| crystal | system | theory | remark | result |
|---|---|---|---|---|
| a-In–Ga–Zn–O with cation ratio In:Ga:Zn = 4:2:3 | O atom (neighbours Ga at 1.90 Å (which has 4 O), Ga at 1.99 Å (4 O), In at 2.19 Å (5 O), In at 2.54 Å (5 O); 2.11 Å from the defect) at an O vacancy (charge +2; the missing O was bonded to 3 In; nearest metals In at 2.3 Å, In at 2.4 Å, In at 2.7 Å, Ga at 3.0 Å and Zn at 3.1 Å), broadening = 1 eV, energy calibrated to expt. ZnO peak | r2SCAN with half a core hole | not checked against measurements; a learned potential made the glass; includes a lasting rearrangement of the glass | cross section at the 1st of 3 maxima in the O K-edge NEXAFS spectrum 0.79 Mb; O K-edge XAS peak cross-section (peak 2 of 3) 1.19 Mb; O K-edge XANES peak cross-section (peak 3 of 3) 0.49 Mb |
| low-density amorphous InGaZnO4 (5.24 g/cm³) | O atom (neighbours Ga at 1.84 Å (which has 4 O), Zn at 1.88 Å (3 O), In at 2.15 Å (5 O); 2.98 Å from the defect) at an O vacancy (charge +2; the missing O was bonded to 1 In, 1 Ga and 1 Zn; nearest metals In at 2.2 Å, Zn at 2.2 Å, Ga at 2.8 Å, Zn at 3.1 Å and In at 3.5 Å), broadening = 1 eV, energy calibrated to expt. ZnO peak | r2SCAN with half a core hole | not checked against measurements; a learned potential made the glass; includes a lasting rearrangement of the glass | cross section at the 1st of 3 maxima in the O K-edge NEXAFS spectrum 1.10 Mb; O K-edge XAS peak cross-section (peak 2 of 3) 0.92 Mb; O K-edge XANES peak cross-section (peak 3 of 3) 0.60 Mb |
| non-crystalline In-Ga oxide of metal composition In:Ga = 1:1 | O atom (neighbours In at 2.12 Å (which has 5 O), In at 2.17 Å (6 O), In at 2.20 Å (6 O), In at 2.30 Å (6 O)), pristine, quenched model 3, 1 eV broadening, energies calibrated against the measured ZnO peak | r2SCAN with half a core hole | not checked against measurements; a learned potential made the glass | cross section at the 1st of 4 maxima in the O K-edge NEXAFS spectrum 1.18 Mb; O K-edge XAS peak cross-section (peak 2 of 4) 1.06 Mb; O K-edge XANES peak cross-section (peak 3 of 4) 0.89 Mb; O K-edge NEXAFS peak height (absolute cross section, 4th of 4 peaks) 0.39 Mb |
| non-crystalline In-Zn oxide of metal composition In:Zn = 1:3 | mean spectrum of 8 random O atoms, pristine, quenched model 1, 1 eV broadening, energies calibrated against the measured ZnO peak | r2SCAN with a full core hole | not checked against measurements; a learned potential made the glass | height of the only peak in the O K-edge absorption cross-section 0.91 Mb |
| a-In–Ga–Zn–O with cation ratio In:Ga:Zn = 2:1:2 | O atom (neighbours Ga at 1.97 Å (which has 3 O), Zn at 2.01 Å (4 O), In at 2.15 Å (4 O), In at 2.32 Å (6 O); 2.5 Å from the defect) at an O vacancy (charge 0; the missing O was bonded to 1 In, 1 Ga and 1 Zn; nearest metals Ga at 1.5 Å, Zn at 1.6 Å, In at 2.2 Å, Zn at 3.3 Å and Zn at 3.4 Å), broadening = 1 eV, energy calibrated to expt. ZnO peak | r2SCAN with half a core hole | not checked against measurements; a learned potential made the glass | cross section at the 1st of 3 maxima in the O K-edge NEXAFS spectrum 0.46 Mb; O K-edge XAS peak cross-section (peak 2 of 3) 1.03 Mb; O K-edge XANES peak cross-section (peak 3 of 3) 1.17 Mb |
| non-crystalline Ga2O3 | O atom (neighbours Ga at 1.85 Å (which has 4 O), Ga at 1.85 Å (4 O), Ga at 2.02 Å (5 O)), pristine, quenched model 2, 1 eV broadening, energies calibrated against the measured ZnO peak | r2SCAN with a full core hole | not checked against measurements; a learned potential made the glass | cross section at the 1st of 2 maxima in the O K-edge NEXAFS spectrum 1.41 Mb; O K-edge XAS peak cross-section (peak 2 of 2) 0.68 Mb |
| a-In–Ga–Zn–O with cation ratio In:Ga:Zn = 1:3:2 | O atom (neighbours Ga at 1.81 Å (which has 4 O), Zn at 2.01 Å (4 O), In at 2.17 Å (6 O)), pristine, quenched model 1, 1 eV broadening, energies calibrated against the measured ZnO peak | r2SCAN with half a core hole | not checked against measurements; a learned potential made the glass | cross section at the 1st of 3 maxima in the O K-edge NEXAFS spectrum 1.00 Mb; O K-edge XAS peak cross-section (peak 2 of 3) 0.70 Mb; O K-edge XANES peak cross-section (peak 3 of 3) 1.01 Mb |
| a-In–Ga–Zn–O with cation ratio In:Ga:Zn = 1:1:4 | O atom (neighbours Ga at 1.86 Å (which has 4 O), Zn at 1.97 Å (4 O), In at 2.06 Å (5 O)), pristine, quenched model 1, 1 eV broadening, energies calibrated against the measured ZnO peak | r2SCAN with a full core hole | not checked against measurements; a learned potential made the glass | cross section at the 1st of 4 maxima in the O K-edge NEXAFS spectrum 1.03 Mb; O K-edge XAS peak cross-section (peak 2 of 4) 0.90 Mb; O K-edge XANES peak cross-section (peak 3 of 4) 0.39 Mb; O K-edge NEXAFS peak height (absolute cross section, 4th of 4 peaks) 0.43 Mb |
| non-crystalline In-Ga oxide of metal composition In:Ga = 3:1 | O atom (neighbours Ga at 1.88 Å (which has 4 O), In at 2.06 Å (6 O), In at 2.10 Å (5 O)), pristine, quenched model 4, 1 eV broadening, energies calibrated against the measured ZnO peak | r2SCAN with half a core hole | not checked against measurements; a learned potential made the glass | cross section at the 1st of 3 maxima in the O K-edge NEXAFS spectrum 1.07 Mb; O K-edge XAS peak cross-section (peak 2 of 3) 1.01 Mb; O K-edge XANES peak cross-section (peak 3 of 3) 0.47 Mb |
| a-In–Ga–Zn–O with cation ratio In:Ga:Zn = 2:1:1 | O atom (neighbours In at 2.15 Å (which has 5 O), In at 2.17 Å (6 O), In at 2.18 Å (6 O), In at 2.45 Å (6 O)), pristine, quenched model 4, 1 eV broadening, energies calibrated against the measured ZnO peak | LAK with a full core hole on r2SCAN geometries | not checked against measurements; a learned potential made the glass | cross section at the 1st of 3 maxima in the O K-edge NEXAFS spectrum 1.02 Mb; O K-edge XAS peak cross-section (peak 2 of 3) 0.81 Mb; O K-edge XANES peak cross-section (peak 3 of 3) 0.41 Mb |
| a-In–Ga–Zn–O with cation ratio In:Ga:Zn = 10:1:1 | O atom (neighbours In at 2.10 Å (which has 5 O), In at 2.10 Å (5 O), In at 2.19 Å (6 O)), pristine, quenched model 2, 1 eV broadening, energies calibrated against the measured ZnO peak | LAK with a full core hole on r2SCAN geometries | not checked against measurements; a learned potential made the glass | cross section at the 1st of 4 maxima in the O K-edge NEXAFS spectrum 0.82 Mb; O K-edge XAS peak cross-section (peak 2 of 4) 0.74 Mb; O K-edge XANES peak cross-section (peak 3 of 4) 0.90 Mb; O K-edge NEXAFS peak height (absolute cross section, 4th of 4 peaks) 0.30 Mb |
| a-In–Ga–Zn–O with cation ratio In:Ga:Zn = 1:1:2 | O atom (neighbours Ga at 1.80 Å (which has 4 O), Ga at 1.84 Å (4 O), Zn at 2.07 Å (4 O)), pristine, quenched model 2, 1 eV broadening, energies calibrated against the measured ZnO peak | LAK with a full core hole on r2SCAN geometries | not checked against measurements; a learned potential made the glass | cross section at the 1st of 2 maxima in the O K-edge NEXAFS spectrum 1.20 Mb; O K-edge XAS peak cross-section (peak 2 of 2) 0.65 Mb |
| a-In–Ga–Zn–O with cation ratio In:Ga:Zn = 2:2:1 | O atom (neighbours Zn at 1.89 Å (which has 4 O), In at 2.05 Å (6 O), In at 2.12 Å (6 O)), pristine, quenched model 3, 1 eV broadening, energies calibrated against the measured ZnO peak | r2SCAN with half a core hole | not checked against measurements; a learned potential made the glass | cross section at the 1st of 3 maxima in the O K-edge NEXAFS spectrum 1.10 Mb; O K-edge XAS peak cross-section (peak 2 of 3) 0.82 Mb; O K-edge XANES peak cross-section (peak 3 of 3) 0.60 Mb |
| a-In–Ga–Zn–O with cation ratio In:Ga:Zn = 3:1:1 | O atom (neighbours In at 2.12 Å (which has 6 O), In at 2.14 Å (6 O), In at 2.18 Å (5 O), In at 2.28 Å (4 O); 3.66 Å from the defect) at an O vacancy (charge 0; the missing O was bonded to 3 In; nearest metals In at 1.7 Å, In at 2.0 Å, In at 2.6 Å, Zn at 3.3 Å and In at 3.6 Å), broadening = 1 eV, energy calibrated to expt. ZnO peak | r2SCAN with half a core hole | not checked against measurements; a learned potential made the glass | cross section at the 1st of 2 maxima in the O K-edge NEXAFS spectrum 1.00 Mb; O K-edge XAS peak cross-section (peak 2 of 2) 0.87 Mb |
| a-In–Ga–Zn–O with cation ratio In:Ga:Zn = 4:1:1 | O atom (neighbours Ga at 1.81 Å (which has 4 O), In at 2.18 Å (6 O), In at 2.20 Å (5 O); 2.52 Å from the defect) at an O vacancy (charge +2; the missing O was bonded to 3 In and 1 Ga; nearest metals In at 2.2 Å, Ga at 2.2 Å, In at 2.4 Å, In at 2.7 Å and Zn at 3.0 Å), broadening = 1 eV, energy calibrated to expt. ZnO peak | r2SCAN with half a core hole | not checked against measurements; a learned potential made the glass; includes a lasting rearrangement of the glass | cross section at the 1st of 3 maxima in the O K-edge NEXAFS spectrum 0.95 Mb; O K-edge XAS peak cross-section (peak 2 of 3) 1.11 Mb; O K-edge XANES peak cross-section (peak 3 of 3) 0.40 Mb |
| a-In–Ga–Zn–O with cation ratio In:Ga:Zn = 3:1:2 | O atom (of a hydroxyl; neighbours Zn at 1.94 Å (which has 4 O), Zn at 2.11 Å (4 O), In at 2.30 Å (6 O); H at 0.975 Å; 0.98 Å from the defect) at interstitial H (charge +1; as a hydroxyl; nearest metals Zn at 2.3 Å, Zn at 2.5 Å, Zn at 2.5 Å, In at 2.6 Å and In at 2.7 Å), broadening = 1 eV, energy calibrated to expt. ZnO peak | LAK with a full core hole on r2SCAN geometries | not checked against measurements; a learned potential made the glass | cross section at the 1st of 2 maxima in the O K-edge NEXAFS spectrum 1.46 Mb; O K-edge XAS peak cross-section (peak 2 of 2) 0.96 Mb |